Computed values

Formula & Case & Method & Remark & Formation energy at the most stable site in charge state +1 [eV] & Energy of formation at the most favourable site (charge -1, only the hydride included at -1) [eV] \\
\hline
H interstitial in amorphous InGaZnO$_{4}$ (cooling rate 270 K/ps) & N = 168 atoms, sample 6, E$_{F}$ − E$_{CBM}$ = 0, with respect to ½H$_{2}$ & DD-PBE0 & a learned potential made the glass; not checked against measurements & -0.82 & 0.29 \\